First-principles data

crystal & symmetry & case & functional & remark & result \\
\hline
Ce3La2N6 & C2/m & He interstitial & r²SCAN & - & E_bind (single He interstitial) -0.28 eV; ΔV_rel(He_i) 1.4 Å³; M_tot(host cell + one He atom) − M_tot(host cell) 0.00 Bohr magnetons \\
HfSi2 & Cmcm & interstitial He & r²SCAN & - & E_bind (single He interstitial) -1.42 eV; ΔV_rel(He_i) 4.9 Å³; M_tot(host cell + one He atom) − M_tot(host cell) 0.00 Bohr magnetons \\
sodium germanate & Cmc21 & He interstitial & GGA-PBEsol & - & E_bind (single He interstitial) -0.48 eV; ΔV_rel(He_i) 3.8 Å³; M_tot(host cell + one He atom) − M_tot(host cell) 0.00 Bohr magnetons \\
Bi2CaN5SrZr10 & P-4m2 & He interstitial & r²SCAN & - & E_bind (single He interstitial) -0.67 eV; ΔV_rel(He_i) 5.0 Å³; M_tot(host cell + one He atom) − M_tot(host cell) 0.00 Bohr magnetons \\
NaTi3ReRu2AlBi & I-4m2 & interstitial He & r²SCAN & - & E_bind (single He interstitial) -0.60 eV; ΔV_rel(He_i) 9.0 Å³; M_tot(host cell + one He atom) − M_tot(host cell) 0.00 Bohr magnetons \\
AsN4Pa3 & Cmcm & He interstitial & r²SCAN & - & E_bind (single He interstitial) -0.94 eV; ΔV_rel(He_i) 3.0 Å³; M_tot(host cell + one He atom) − M_tot(host cell) 0.00 Bohr magnetons \\
Lu2NNb3 & P4/nmm & He interstitial & r²SCAN & - & E_bind (single He interstitial) -1.98 eV; ΔV_rel(He_i) 4.9 Å³; M_tot(host cell + one He atom) − M_tot(host cell) -2.32 Bohr magnetons \\
Al7NO9 & C2/m & He interstitial & SCAN & in a cell of 68 atoms & E_bind (single He interstitial) -0.58 eV; ΔV_rel(He_i) 1.2 Å³ \\
niobia & Pnma & He interstitial & r²SCAN & - & E_bind (single He interstitial) -0.43 eV; ΔV_rel(He_i) 2.8 Å³; M_tot(host cell + one He atom) − M_tot(host cell) 0.00 Bohr magnetons \\
divanadium carbide & P-3m1 & He interstitial & r²SCAN & - & E_bind (single He interstitial) -3.44 eV; ΔV_rel(He_i) 4.7 Å³; M_tot(host cell + one He atom) − M_tot(host cell) 0.00 Bohr magnetons \\
monoclinic nickel diphosphide & - & He interstitial & r²SCAN & - & E_bind (single He interstitial) -1.68 eV; ΔV_rel(He_i) 9.1 Å³; M_tot(host cell + one He atom) − M_tot(host cell) 0.00 Bohr magnetons \\
AlHg2Pt5Si7 & R3m & He interstitial & r²SCAN & - & E_bind (single He interstitial) -1.14 eV; ΔV_rel(He_i) 2.7 Å³; M_tot(host cell + one He atom) − M_tot(host cell) 0.00 Bohr magnetons \\
P3Sc4 & I-43d & He interstitial & r²SCAN & - & E_bind (single He interstitial) -2.06 eV; ΔV_rel(He_i) 7.8 Å³; M_tot(host cell + one He atom) − M_tot(host cell) 1.91 Bohr magnetons \\
HfN5Zr4 & I4/m & He interstitial & r²SCAN & - & E_bind (single He interstitial) -3.96 eV; ΔV_rel(He_i) 5.2 Å³; M_tot(host cell + one He atom) − M_tot(host cell) 0.00 Bohr magnetons \\
Sc2Tc & I4/mmm & He interstitial & r²SCAN & - & E_bind (single He interstitial) -1.53 eV; ΔV_rel(He_i) 6.4 Å³; M_tot(host cell + one He atom) − M_tot(host cell) 0.00 Bohr magnetons \\
Al2F6KO6RbTa2 & Cm & He interstitial & r²SCAN & in a cell of 18 atoms & E_bind (single He interstitial) -0.19 eV; ΔV_rel(He_i) 2.6 Å³ \\
α-TiO & C2/m & interstitial He & r²SCAN & - & E_bind (single He interstitial) -0.99 eV; ΔV_rel(He_i) 2.4 Å³; M_tot(host cell + one He atom) − M_tot(host cell) 0.02 Bohr magnetons \\
C8Hf4MgNb6Sn4 & P2/m & He interstitial & r²SCAN & - & E_bind (single He interstitial) -0.58 eV; ΔV_rel(He_i) 4.6 Å³; M_tot(host cell + one He atom) − M_tot(host cell) 0.00 Bohr magnetons \\
La3N4H3 & I4mm & interstitial He & r²SCAN & - & E_bind (single He interstitial) -0.18 eV; ΔV_rel(He_i) 6.6 Å³; M_tot(host cell + one He atom) − M_tot(host cell) 0.00 Bohr magnetons \\
aluminum tetraoxycarbide & Cc & He interstitial & r²SCAN & - & E_bind (single He interstitial) -0.50 eV; ΔV_rel(He_i) 2.8 Å³; M_tot(host cell + one He atom) − M_tot(host cell) 0.00 Bohr magnetons \\
Al20Ga6Na2NiO41 & C2/m & He interstitial & r²SCAN & - & E_bind (single He interstitial) -0.35 eV; ΔV_rel(He_i) -0.2 Å³; M_tot(host cell + one He atom) − M_tot(host cell) 0.00 Bohr magnetons \\
N8Sc6W & Fmm2 & He interstitial & r²SCAN & in a cell of 15 atoms & E_bind (single He interstitial) -0.71 eV; ΔV_rel(He_i) 1.9 Å³ \\
O7Sc2Ti2 & C2/m & He interstitial & r²SCAN & - & E_bind (single He interstitial) -0.61 eV; ΔV_rel(He_i) 2.4 Å³; M_tot(host cell + one He atom) − M_tot(host cell) 0.00 Bohr magnetons \\
aluminium titanate & C2/c & He interstitial & r²SCAN & - & E_bind (single He interstitial) -1.77 eV; ΔV_rel(He_i) 3.5 Å³; M_tot(host cell + one He atom) − M_tot(host cell) 0.00 Bohr magnetons \\
Nb2Se & C2/m & He interstitial & r²SCAN & - & E_bind (single He interstitial) -0.05 eV; ΔV_rel(He_i) 1.2 Å³; M_tot(host cell + one He atom) − M_tot(host cell) 0.00 Bohr magnetons \\
MgS10Sc8Si & P-1 & He interstitial & LDA & - & E_bind (single He interstitial) -0.22 eV; ΔV_rel(He_i) 3.3 Å³; M_tot(host cell + one He atom) − M_tot(host cell) 0.00 Bohr magnetons \\
Al8C8SrY2 & P2/m & He interstitial & r²SCAN & - & E_bind (single He interstitial) -0.40 eV; ΔV_rel(He_i) 3.0 Å³; M_tot(host cell + one He atom) − M_tot(host cell) 0.00 Bohr magnetons \\
Ni16Sc6Si7 G-phase & - & He interstitial & r²SCAN & - & E_bind (single He interstitial) -1.24 eV; ΔV_rel(He_i) 2.4 Å³; M_tot(host cell + one He atom) − M_tot(host cell) -0.84 Bohr magnetons \\
La2LuZr4S10 & C2/m & interstitial He & r²SCAN & - & E_bind (single He interstitial) -0.51 eV; ΔV_rel(He_i) 4.2 Å³; M_tot(host cell + one He atom) − M_tot(host cell) 0.00 Bohr magnetons \\
rock-salt LaO & Fm-3m & interstitial He & r²SCAN & - & E_bind (single He interstitial) -1.79 eV; ΔV_rel(He_i) 5.7 Å³; M_tot(host cell + one He atom) − M_tot(host cell) 0.00 Bohr magnetons \\
NiSi & P6/mmm & interstitial He & r²SCAN & - & E_bind (single He interstitial) -0.73 eV; ΔV_rel(He_i) 1.6 Å³; M_tot(host cell + one He atom) − M_tot(host cell) 0.00 Bohr magnetons \\
Mg6Ni16Si7 & Fm-3m & He interstitial & r²SCAN & - & E_bind (single He interstitial) -1.50 eV; ΔV_rel(He_i) 3.4 Å³; M_tot(host cell + one He atom) − M_tot(host cell) 0.00 Bohr magnetons \\